Q: What does DFT-r2SCAN give for Cu3 S3 Se1 Ta1 (space group R3m)?
A: The calculated VBM–CBM gap is 1.99 eV.

Task: estimate the r2SCAN+rVV10 result for Ag1 Ga1 P2 S6 (space group P312).
Answer: layer exfoliation energy 16.8 meV Å⁻²

Task: estimate the DFT-r2SCAN result for Al1 B6 Gd1 Na1 O18 Sr4 Y1 (space group P1).
Answer: energy relative to the most stable decomposition products 16 meV atom⁻¹

Q: What does DFT-HSE06 give for YScO3 (yttrium orthoscandate) (space group R3c)?
A: The calculated VBM–CBM gap is 6.33 eV.
In experiments on YScO3 (amorphous), the band gap is 6.0 eV (film).

Q: What does r2SCAN+rVV10 give for Lu2 Se4 Zn1 (space group P-3m1)?
A: The incompressibility is 63 GPa.

Q: What does DFT-HSE06 give for Ag1 Ca1 Hg2 O6 Sr1 Y1 (space group P2_1/m)?
A: The calculated minimum direct band gap is 3.06 eV.

Task: estimate the DFT-PBEsol result for H1 Sc1 Se1 (space group P-6m2).
Answer: average volume per atom 13.4 Å^3/atom

Q: What does DFT-r2SCAN give for Sr3Ni3GeP2 (space group Cmc21)?
A: The average volume per atom is 21.2 Å^3/atom.